ωB97X-D3(BJ) run on the gas-phase ligand exchange Ir(Me-amd)(CO)2 + Zn(C2H5)2 → Ir(C2H5)(CO)2 + Zn(Me-amd)(C2H5), Me-amd: N,N'-dimethylacetamidinate finished: length of the reacting Ir–N bond in the first reactant = 2.08 Å, BO_Mayer(Ir–N) of the reacting bond in reactant 1 = 1.02, Hirshfeld partial charge on the Ir atom of the first reactant = 0.06 e, r(Zn-C) for the reacting bond of reactant 2 = 1.96 Å, Mayer bond order of the reacting Zn-C bond in the second reactant = 0.97, zinc partial charge in reactant 2 (Hirshfeld scheme) = 0.48 e